{"formula": "Mg3AlCd3", "sg": "Cm", "xc": "DFT (LDA)", "near-Fermi-level density of states (DOS, window half-width ≈ 0.4 eV) [states/eV per atom]": 0.368, "energy relative to the composition-weighted average of Mg3Al4 and Mg3Cd4 in their C2/m forms [meV atom⁻¹]": 15.15}
{"formula": "MnPdAs", "sg": "P31m, #157", "case": "neutral palladium-on-arsenic antisite (next to 6 Mn and 3 Pd), cell size N_atoms = 27", "xc": "DFT-PBE", "near-Fermi-level density of states (DOS, window half-width ≈ 0.4 eV) [states/eV per atom]": 0.533, "degree of spin polarisation around EF [%]": -14.60, "net magnetic moment of the simulation cell (spin only) [Bohr magnetons]": 33.61, "highest spin magnetic moment among all atomic sites [Bohr magnetons]": 3.938}
{"formula": "Ta5NbN6", "sg": "Cm, #8", "case": "ruthenium atom occupying a tantalum lattice site (site 4 of 4), 1 out of 10", "xc": "r2SCAN+rVV10", "near-Fermi-level density of states (DOS, window half-width ≈ 0.4 eV) [states/eV per atom]": 0.218}
{"formula": "Ni3In2S2 shandite", "case": "neutral interstitial nitrogen atom, cell size N_atoms = 28", "xc": "DFT-PBE", "near-Fermi-level density of states (DOS, window half-width ≈ 0.4 eV) [states/eV per atom]": 0.475}
{"formula": "Si9C", "sg": "R3m, #160", "case": "nitrogen atom occupying a carbon lattice site, 1 out of 4", "xc": "DFT-PBE", "remark": "doubtful", "near-Fermi-level density of states (DOS, window half-width ≈ 0.4 eV) [states/eV per atom]": 0.107}
{"formula": "YAl2Ge2", "sg": "P-3m1, #164", "xc": "DFT-r2SCAN", "near-Fermi-level density of states (DOS, window half-width ≈ 0.4 eV) [states/eV per atom]": 0.296}
{"formula": "TiSnS2Te2", "sg": "P3m1, #156", "case": "neutral titanium-site vacancy, cell size N_atoms = 24", "xc": "r2SCAN+D3(BJ)", "near-Fermi-level density of states (DOS, window half-width ≈ 0.4 eV) [states/eV per atom]": 0.290}
{"formula": "rutile chromium dioxide", "sg": "P42/mnm, #136", "case": "gallium atom occupying a chromium lattice site, 1 out of 8", "xc": "DFT (LDA)", "near-Fermi-level density of states (DOS, window half-width ≈ 0.4 eV) [states/eV per atom]": 0.376, "degree of spin polarisation around EF [%]": 99.36, "net magnetic moment of the simulation cell (spin only) [Bohr magnetons]": 13, "highest spin magnetic moment among all atomic sites [Bohr magnetons]": 2.172}